vdW-DF-C09 gives LaZnGe (P6/mmm) an electronic density of states near the Fermi level (within about 0.2 eV) of 0.701 states/eV per atom.

r2SCAN+SOC gives Al<sub>3</sub>Pt<sub>2</sub>Ru<sub>2</sub>Ti (P4mm, #99) an electronic density of states near the Fermi level (within about 0.2 eV) of 0.277 states/eV per atom.

DFT-LDA predicts that Y3Al4Ge2 (P-62m) has an electronic density of states near the Fermi level (within about 0.2 eV) of 0.449 states/eV per atom.

PBEsol+SOC predicts that FeGaMn<sub>2</sub> (P4/mmm, #123) has an electronic density of states near the Fermi level (within about 0.2 eV) of 0.821 states/eV per atom, a largest on-site spin moment of 1.915 μB and a largest absolute orbital contribution to an atom's magnetic moment of 0.043 μB.

r2SCAN meta-GGA predicts that AuIr<sub>3</sub> (Cmmm, #65) (same cell size and shape as Pt<sub>3</sub>Au) has an electronic density of states near the Fermi level (within about 0.2 eV) of 1.520 states/eV per atom, a Drude ħω_p (rms average over x, y and z) of 6.628 eV and a direction-averaged ρλ of 5.210 10⁻¹⁶ Ω m².

MS2 predicts that C<sub>5</sub>MoSi<sub>3</sub>Ti (P3m1, #156) (-1% equibiaxial strain in (0001)) has an electronic density of states near the Fermi level (within about 0.2 eV) of 0.305 states/eV per atom.

r2SCAN meta-GGA predicts that AlFe<sub>2</sub>Ni<sub>2</sub> (R-3m, #166) has an electronic density of states near the Fermi level (within about 0.2 eV) of 0.797 states/eV per atom, a spin polarisation in the vicinity of the Fermi level of -61.90 % and a largest on-site spin moment of 2.851 μB.

AM05 predicts that FeRhZr<sub>2</sub> (P4/mmm, #123) has an electronic density of states near the Fermi level (within about 0.2 eV) of 0.712 states/eV per atom, a mean Fermi velocity ⟨v<sub>F</sub>⟩ of 3.972 10⁵ m/s, a spin polarisation in the vicinity of the Fermi level of 30.22 % and a largest on-site spin moment of 0.991 μB.

TM predicts that Mg<sub>2</sub>Te<sub>3</sub>Zn (P-3m1, #164) has an electronic density of states near the Fermi level (within about 0.2 eV) of 0.192 states/eV per atom.

r2SCAN+rVV10 gives 1T-VSe2 (P-3m1) (+4.5% shear strain between [1-100] and [11-20]) an electronic density of states near the Fermi level (within about 0.2 eV) of 0.409 states/eV per atom, a mean Fermi velocity ⟨v<sub>F</sub>⟩ of 2.424 10⁵ m/s, a spin polarisation in the vicinity of the Fermi level of 76.14 %, a largest on-site spin moment of 1.324 μB, a ΔE vs. the undeformed cell of 0.832 meV/atom and a τ<sub>shear</sub> of 0.823 GPa.

MS-B86bl predicts that AlNb (P2<sub>1</sub>/m, #11) has an electronic density of states near the Fermi level (within about 0.2 eV) of 0.543 states/eV per atom and a mean Fermi velocity ⟨v<sub>F</sub>⟩ of 4.060 10⁵ m/s.

PBEsol+SOC gives CoNiCu8 (P2/m) an electronic density of states near the Fermi level (within about 0.2 eV) of 0.608 states/eV per atom, a largest on-site spin moment of 1.526 μB and a largest absolute orbital contribution to an atom's magnetic moment of 0.106 μB.